First-principles data

crystal	symmetry	theory	result	experimental value
C2H3CuN4	P21/c	r2SCAN+rVV10 shifted to the HSE06 gap	static refractive index n(0) 1.87; high-frequency dielectric constant 3.48; refractive index n (λ = 589 nm) 1.91; long-wavelength Δn 0.272; birefringence at 589 nm 0.293; ν_d 26	-
C7H6HgI2N2	P21/c	r2SCAN+rVV10 shifted to the HSE06 gap	static refractive index n(0) 1.98; high-frequency dielectric constant 3.93; refractive index n (λ = 589 nm) 2.07; long-wavelength Δn 0.112; birefringence at 589 nm 0.151; ν_d 15	-
Ba1 Cl8 Cr1 Sn2	P-1	r2SCAN+U+rVV10 shifted to the HSE06 gap	static refractive index n(0) 1.88; high-frequency dielectric constant 3.53; refractive index n (λ = 589 nm) 1.93; long-wavelength Δn 0.047; birefringence at 589 nm 0.050; ν_d 26	-
B1 Bi1 O9 Se3	P2_1/c	r2SCAN shifted to the HSE06 gap + spin-orbit coupling	static refractive index n(0) 2.01; high-frequency dielectric constant 4.05; refractive index n (λ = 589 nm) 2.07; long-wavelength Δn 0.078; birefringence at 589 nm 0.085; ν_d 25	-
Y3Al5S12	Ia-3d	r2SCAN shifted to the HSE06 gap	static refractive index n(0) 2.38; high-frequency dielectric constant 5.65; refractive index n (λ = 589 nm) 2.48; ν_d 18; absorption threshold for vertical transitions at α = 1 μm⁻¹ 3.50 eV; computed absorption edge offset above E_g 0.42 eV	-
Cs2 Pm2 S6 Zr1	C2/m	r2SCAN+rVV10 shifted to the HSE06 gap	static refractive index n(0) 2.23; high-frequency dielectric constant 4.97; refractive index n (λ = 589 nm) 2.37; long-wavelength Δn 0.143; birefringence at 589 nm 0.197; ν_d 10	-
Y3Ga3Cr2O12	Ia-3d	r2SCAN+U shifted to the HSE06 gap	static refractive index n(0) 1.94; high-frequency dielectric constant 3.75; refractive index n (λ = 589 nm) 1.97; ν_d 44; absorption threshold for vertical transitions at α = 1 μm⁻¹ 5.20 eV; computed absorption edge offset above E_g 0.36 eV	-
C12H24CdN10O10	P-1	r2SCAN+rVV10 shifted to the HSE06 gap	static refractive index n(0) 1.70; high-frequency dielectric constant 2.88; refractive index n (λ = 589 nm) 1.73; long-wavelength Δn 0.332; birefringence at 589 nm 0.373; ν_d 28	-
Cu1 O24 P6 Sb3	R3	r2SCAN shifted to the HSE06 gap	static refractive index n(0) 1.73; high-frequency dielectric constant 3.00; refractive index n (λ = 589 nm) 1.80; long-wavelength Δn 0.011; birefringence at 589 nm 0.012; ν_d 9.5	-
FeOF	P21/c	r2SCAN+U shifted to the HSE06 gap	static refractive index n(0) 2.00; high-frequency dielectric constant 3.98; refractive index n (λ = 589 nm) 2.08; long-wavelength Δn 0.123; birefringence at 589 nm 0.156; ν_d 16	-
Hg1 O6 Pu1 Sc1	P-31c	r2SCAN shifted to the HSE06 gap	static refractive index n(0) 2.38; high-frequency dielectric constant 5.67; refractive index n (λ = 589 nm) 2.56; long-wavelength Δn 0.190; birefringence at 589 nm 0.216; absorption threshold for vertical transitions at α = 1 μm⁻¹ 2.78 eV	-
Am1 B4 O7	Pmn2_1	r2SCAN shifted to the HSE06 gap	static refractive index n(0) 1.84; high-frequency dielectric constant 3.40; refractive index n (λ = 589 nm) 1.87; long-wavelength Δn 0.007; birefringence at 589 nm 0.008; ν_d 37	-
YAcFe2O6	Cm	r2SCAN+U shifted to the HSE06 gap	static refractive index n(0) 2.20; high-frequency dielectric constant 4.85; refractive index n (λ = 589 nm) 2.28; long-wavelength Δn 0.030; birefringence at 589 nm 0.029; ν_d 20	-
Ce1 Fr1 S2	P6_3/mmc	r2SCAN+rVV10 shifted to the HSE06 gap	static refractive index n(0) 2.04; high-frequency dielectric constant 4.16; refractive index n (λ = 589 nm) 2.10; long-wavelength Δn 0.061; birefringence at 589 nm 0.073; ν_d 21	-
Mn1 O8 Se2 Zn1	I-4m2	r2SCAN+U shifted to the HSE06 gap	static refractive index n(0) 1.88; high-frequency dielectric constant 3.52; refractive index n (λ = 589 nm) 1.91; long-wavelength Δn 0.110; birefringence at 589 nm 0.114; ν_d 37	-
Cr1 I6 K1 Rb2	R-3	r2SCAN+U+rVV10 shifted to the HSE06 gap	static refractive index n(0) 2.00; high-frequency dielectric constant 3.99; refractive index n (λ = 589 nm) 2.29; long-wavelength Δn 0.009; birefringence at 589 nm 0.061; absorption threshold for vertical transitions at α = 1 μm⁻¹ 2.22 eV	-
Cs2 S1 Se2 Sn2	C2/m	r2SCAN+rVV10 shifted to the HSE06 gap	static refractive index n(0) 2.82; high-frequency dielectric constant 7.94; refractive index n (λ = 589 nm) 3.18; long-wavelength Δn 0.394; birefringence at 589 nm 0.997; absorption threshold for vertical transitions at α = 1 μm⁻¹ 1.08 eV	-
C18H14N2	Pc	r2SCAN+rVV10 shifted to the HSE06 gap	static refractive index n(0) 1.85; high-frequency dielectric constant 3.42; refractive index n (λ = 589 nm) 1.92; long-wavelength Δn 0.215; birefringence at 589 nm 0.253; ν_d 15	-
barium vanadium trisulfide (BaVS3)	Cc	r2SCAN shifted to the HSE06 gap	static refractive index n(0) 2.60; high-frequency dielectric constant 6.78; refractive index n (λ = 589 nm) 3.04; long-wavelength Δn 0.258; birefringence at 589 nm 0.449; absorption threshold for vertical transitions at α = 1 μm⁻¹ 2.19 eV	-
X1-erbium oxyorthosilicate	-	r2SCAN shifted to the HSE06 gap	static refractive index n(0) 1.82; high-frequency dielectric constant 3.31; refractive index n (λ = 589 nm) 1.84; long-wavelength Δn 0.021; birefringence at 589 nm 0.022; ν_d 61	Er2SiO5 (C2/c): refractive index 1.807 (at 589 nm, least principal value)
Mn1 O6 Ra1 Sr1 W1	F-43m	r2SCAN+U shifted to the HSE06 gap	static refractive index n(0) 2.12; high-frequency dielectric constant 4.48; refractive index n (λ = 589 nm) 2.18; ν_d 23; absorption threshold for vertical transitions at α = 1 μm⁻¹ 3.40 eV; computed absorption edge offset above E_g 0.18 eV	-
Cd1 Cl6 Ni1 Rb1	C2	r2SCAN+U+rVV10 shifted to the HSE06 gap	static refractive index n(0) 1.96; high-frequency dielectric constant 3.86; refractive index n (λ = 589 nm) 1.73; long-wavelength Δn 0.410; birefringence at 589 nm 0.431; absorption threshold for vertical transitions at α = 1 μm⁻¹ 1.57 eV	-
MgMn3CrO8	Cm	r2SCAN+U shifted to the HSE06 gap	static refractive index n(0) 2.20; high-frequency dielectric constant 4.86; refractive index n (λ = 589 nm) 2.31; long-wavelength Δn 0.093; birefringence at 589 nm 0.116; absorption threshold for vertical transitions at α = 1 μm⁻¹ 2.65 eV	-
I8 K6 Pb1	Fm-3m	r2SCAN shifted to the HSE06 gap + spin-orbit coupling	static refractive index n(0) 1.85; high-frequency dielectric constant 3.43; refractive index n (λ = 589 nm) 1.93; ν_d 13; absorption threshold for vertical transitions at α = 1 μm⁻¹ 3.59 eV; computed absorption edge offset above E_g 0.16 eV	-